DFT results

1. Ni2Al3 (space group P-3m1), N trapped at a vacancy of Ni, N next to 4 Al: r²SCAN minimum N-Al distance 1.81 angstrom, N offset from the closest perfect-lattice Ni position (a vacancy) 0.95 angstrom